ωB97M-V//ωB97X-D3(BJ) run on exit-channel complex of the gas-phase Al(CH3)2Cl + SiF4 → Al(CH3)ClF + SiF3CH3 ligand exchange, S = 0 (remark: not checked against measurements) finished: enthalpy at 298 K relative to the separated reactants = -111.4 kJ/mol
ωB97M-V//ωB97X-D3(BJ) run on gas-phase dissociation MgCp(vinyl)⁻ → MgCp⁻ + C2H3 (remark: not checked against measurements; the ion is at best metastable) finished: dissociation energy at 0 K = 2.00 eV
ωB97M-V/C-PCM//B3LYP-D4 run on H3PO4-driven aqueous cleavage of the Si-N bond in the Si-rich SiN_x model cluster Si(SiH3)3-NHSiH3, 1 M etchant, +3 explicit H2O, direct reaction, no adduct formed (remark: this method missed its lab check; no saddle was found, so a constrained structure stands in for it) finished: Gibbs energy of the transition state relative to the separated reactants (Si-O forms and Si-N breaks, 25 °C) = 74.4 kJ/mol
HSE06-D3(BJ) on r²SCAN+rVV10 geometries run on bilayer of MoSiGeN4 (N-Si-N-Mo-N-Ge-N from the bottom) on WSi2N4 midway between AbBcBbA BaAcAaB and AbBcBbA CbBaBbC stacking, stacking written from the bottom layer up, anion sites capitalized, lattice mismatch fully accommodated by strain (remark: not checked against measurements) finished: electrostatic potential step (vacuum above minus below) = -584.4 mV
PBEsol ΔSCF on HSE06 geometries run on Al2O3/4H-SiC(0001) interface, O atom (bonded to 3 Al at 1.80 to 1.95 Å; 4.8 Å from the defect's centre; 4.0 Å into the amorphous Al2O3 from the interface at the C face (000-1) of 4H-SiC) at an O vacancy (charge -1; spin moment 1 μB; 1.8 Å into the amorphous Al2O3 from the interface at the C face (000-1) of 4H-SiC) in a stack (remark: atoms' shifts narrowly missed their lab check; one small model of the interface; the mean of any spin-split line) finished: core-level O 1s binding-energy shift (relative to the same atom without the defect) = -0.17 eV
TASK run on a Ga vacancy with added H near the interface of Si3N4 on the polar faces of Al0.25Ga0.75N, 3.2 Å into the Al0.25Ga0.75N from interface 1, the metal face, (0001), of Al0.25Ga0.75N against Si3N4 (remark: one site in one model; the defect moves or rebonds away from this site; includes a wider rearrangement of the stack; the same calculation in HSE06 missed its lab check) finished: transition level above valence band of Al0.25Ga0.75N (+4/0) = 0.00 eV
PBEsol on HSE06 geometries run on A-La2O3, Sb atom occupying a La lattice site, charge +1, spin 1/2, about C3v symmetry, nucleus: O with 1 Sb at 1.99 Å and 3 La at 2.44 to 2.45 Å, 1.99 Å from the atom with the most spin (remark: this charge is never the stable one) finished: isotropic ¹⁷O hyperfine coupling a = 2.35 MHz, axial ¹⁷O hyperfine coupling b (A∥ = a + 2b) = -0.62 MHz, quadrupole coupling eQVzz/h of ¹⁷O = -3.86 MHz, net spin on the atom (in its Voronoi cell) = 0.000 electrons
DD-RSH-CAM run on t-HfO2, Ir atom occupying a Hf lattice site (remark: spin-orbit coupling matters here, and is left out; less sure for a partly filled d or f shell; an unsure finite-size correction) finished: transition level above valence band (+7/+6) = 1.16 eV, transition level below conduction band (+7/+6) = 6.18 eV
HSE06 on r²SCAN geometries run on amorphous Ga-Zn oxide (Ga:Zn = 1:5), O atom (bonded to 1 Ga and 3 Zn; 2.95 Å from the defect) at an O vacancy (charge 0; the missing O was bonded to 4 Zn; nearest metals Zn at 1.5 Å, Zn at 1.8 Å, Zn at 1.9 Å, Zn at 2.5 Å and Zn at 3.3 Å) (remark: such values missed their lab check; a learned potential made the glass) finished: quadrupole coupling C_Q of ¹⁷O = -2.98 MHz
r²SCAN+rVV10 run on one P atom on free-standing monolayer h-BN with a single B vacancy whose 3 rim atoms are replaced by O, at the transition state for passing through (remark: bonds of the sheet break open) finished: distance from the sheet's mid-plane = 0.23 Å, Bader charge of P = 0.63 e, magnetic moment in the PAW sphere of P = 0.34 μB, shortest distance from the guest P to the sheet's O = 1.69 Å, shortest distance from the guest P to the sheet's B = 1.83 Å, largest displacement of an atom of the sheet = 1.79 Å
r²SCAN+rVV10 run on HfAl2O5, amorphous phase (remark: a learned potential made the glass) finished: calculated gap with tail states = 4.72 eV
r²SCAN+rVV10 on r²SCAN geometries run on molybdenum interstitial in amorphous Hf2Si2O5N2, total charge +3, EF halfway between the band edges, sample mean over cells with the metal at each cell's lowest-energy site (remark: not checked against measurements; a learned potential made the glass) finished: solution energy (against bulk Mo) = 2.14 eV, solution energy (against a free Mo atom) = -3.85 eV
PBEsol ΔSCF on r²SCAN+rVV10 geometries run on clean c-TaN(100) with a distorted structure, surface Ta atom (bonded to 5 N, and to F of the adsorbate; 0.5 Å below the adsorbate-free surface's top heavy atom) beside reacted CF (split into C (on N and Ta) and F (on Ta)), at a coverage of 0.65/nm² (remark: its lab check passed, but had no case like this; the thin slab distorts; the surface is metastable, as it has a lower form; the slab is probably too thin, so it may be 0.4 eV off; other products may be lower) finished: core-level Ta 4f7/2 binding-energy shift (relative to the substrate's own line) = 0.26 eV
rev-vdW-DF2//r²SCAN+rVV10 run on CuCl2(001), reaction Cu(CF3COO)* + Cl* + CF3COOH(g) → Cu(CF3COO)2* + HCl(g) at a top Cu atom (originally bonded to 4 Cl), 1.67 nm² cell (remark: not checked against measurements; a lower magnetic state may exist; its electronic state is in doubt) finished: reaction energy of the ligand's uptake = 0.56 eV
r²SCAN with HSE06 band edges run on ZrSiO4 [I41/amd], Cu on Zr's site (remark: less sure for a partly filled d or f shell; an unsure finite-size correction; the host's gap may be too narrow; this method missed its lab check) finished: transition level above valence band (-2/-3) = 4.89 eV, transition level below conduction band (-2/-3) = 1.56 eV
LAK on r²SCAN geometries run on In2O3 with an amorphous structure, O atom (bonded to 4 In; 3.99 Å from the defect) (the lower in coupling of 2 such) at interstitial H (charge -1; as a hydroxyl; nearest metals In at 2.4 Å, In at 2.5 Å, In at 2.7 Å, In at 2.9 Å and In at 2.9 Å) (remark: such values missed their lab check; a learned potential made the glass; it may ionize in a larger cell; metals trap two of the electrons, and in HSE06 such forms are almost never as stable as charge +1; includes a lasting rearrangement of the glass) finished: quadrupole coupling C_Q of ¹⁷O = 2.13 MHz